Calculated properties

Ta2WMoC4 [Amm2, No. 38] by GGA-PBEsol → ΔE_f -0.24 eV/atom
GaScO3 [R-3, No. 148] by GGA-PBE (remark: doubtful: it includes the strain energy of another functional's geometry) → ΔE_f -2.63 eV/atom
In2Ga [Cmcm, No. 63] by DFT-LDA → ΔE_f 0.05 eV/atom
PdNi2 [P6_3/mmc, No. 194] by GGA-PBE → ΔE_f 0.16 eV/atom
PdAu3Cu [P3m1, No. 156] by GGA-PBE → ΔE_f 0.17 eV/atom
NbWSe2Te2 [P3m1, No. 156] by PBE+D3(BJ) → ΔE_f -0.45 eV/atom
GeSiO4 [I4_1md, No. 109] by MS2 (remark: doubtful: it includes the strain energy of another functional's geometry) → ΔE_f -2.14 eV/atom
Co2ZrPt2 [I4/mmm] by GGA-PBEsol → ΔE_f -0.32 eV/atom